r2SCANh gives Sr6Ca2N4Se in R3m (+1.6% biaxial strain in the (0001) plane) a calculated direct gap E_g,dir of 0.957 eV. LDA gives Sr2MgSbAs in Cmc21 (remark: doubtful: it includes the strain energy of another functional's geometry) an enthalpy of mixing ΔH_mix from the Cmc21 end members Sr2MgSb2 and Sr2MgAs2 of -3.749 meV per atom. PBEsol predicts that dizirconium carbide in P42/mnm has a resistivity ρ at 300 K of 22 μΩ-cm. PBEsol gives Hf2ZrRh6Ga3 in Immm a bulk modulus of 207 GPa.